Calculated properties

A Zn atom (bonded to 4 O; 3.23 Å from the defect) at an O vacancy (charge +2; the missing O was bonded to 1 In, 1 Ga and 2 Zn; nearest metals In at 2.4 Å, Zn at 2.4 Å, Ga at 2.6 Å, Zn at 3.0 Å and Zn at 3.2 Å) in amorphous InGaZnO4 (cooled at 270 K/ps) was studied in r²SCAN (remark: such values missed their lab check; a learned potential made the glass), where its quadrupole coupling C_Q of ⁶⁷Zn equals -20.3 MHz and its field-gradient asymmetry η equals 0.38. Within ωB97M(2)//PBE0-D3(BJ), the gas-phase reaction Sn(NEtMe)4 + H2S → Sn(NEtMe)3(SH) + HNEtMe (remark: not checked against measurements; the reactants first form a complex; the barrier from the reactants' complex may be much higher) is found to have an activation enthalpy at 298 K (one step, from separated reactants) of -4.0 kJ/mol. Within r2SCAN ΔSCF, an O atom (bonded to 2 Si at 1.61 to 1.62 Å with an angle of 169°; 4.9 Å into the amorphous SiO2 from the electrode's outer plane) in a stack of amorphous SiO2 film between (111)-oriented platinum electrodes (remark: atoms' shifts narrowly missed their lab check; one small model of the interface; the stack has a lower, rebuilt form; the oxide's binding energies are probably too high) is found to have a core-level O 1s binding energy (from the Fermi level, calibrated to one measured line) of 532.33 eV. Within CCSD(T)//PBE0-D3(BJ), the gas-phase reaction WCl5(NHtBu) → WCl5 + NHtBu (remark: not checked against measurements; spin-orbit coupling is treated only roughly) is found to have a bond dissociation enthalpy at 298 K of 220.6 kJ/mol. Within ωB97M-V//ωB97X-D3(BJ), the insertion ScBr3(g) + SiH2(g) → Sc(SiH2Br)Br2(g) (remark: this method missed its lab check on transition metals' reaction enthalpies; the bond is only partly broken in the product) is found to have a reaction enthalpy at 298 K of -165.4 kJ/mol, a Gibbs energy of reaction at 100 °C and 1 bar of -109.8 kJ/mol, a Gibbs energy of reaction at 200 °C and 1 bar of -94.5 kJ/mol, a Gibbs energy of reaction at 300 °C and 1 bar of -79.5 kJ/mol and a Gibbs energy of reaction at 400 °C and 1 bar of -64.5 kJ/mol. Within rev-vdW-DF2, CH3 adsorbed on Rh(111) with a precoverage of 4.0 CH nm⁻² (lateral cell area: 1.01 nm²) is found to have a net Bader charge on the adsorbate of -0.13 e, a work function change on adsorption of -0.09 eV and a highest harmonic wavenumber of the adsorbate of 3013 cm-1. Within B3LYP-D4/C-PCM, the intermediate in the aqueous cleavage of the Si-O bond of Si(NHSiH3)(OSiH3)(OH)-OSiH3 (a cluster model of silicon oxynitride) by F⁻ (3 further explicit waters, etchant at 1 mol/L, associative path; at this point: adduct) is found to have a Si-O distance (bond to the leaving group) of 1.781 Å, a Si-F distance (new bond) of 1.735 Å and an angle between the new bond and the bond to the leaving group of 178 degrees. silicon oxidation by aqueous H2O2 in the cluster approximation (Si-Si bond of Si(SiH3)2(OH)-SiH3) (2 extra explicit H2O, [etchant] = 1 M, multistep oxidation pathway) was studied in ωB97M-V/SMD//B3LYP-D4 (remark: this method missed its lab check), where its Gibbs energy of the reactant complex relative to the separated reactants (25 °C) equals 17.8 kJ/mol, its Gibbs energy of the intermediate relative to the separated reactants (adduct, 25 °C) equals 92.3 kJ/mol, its Gibbs energy of the second transition state relative to the separated reactants (Si-O forms, Si-Si breaks, O-O breaks and H transfer, 25 °C) equals 108.3 kJ/mol and its Gibbs energy of the product complex relative to the separated reactants (25 °C) equals -505.6 kJ/mol.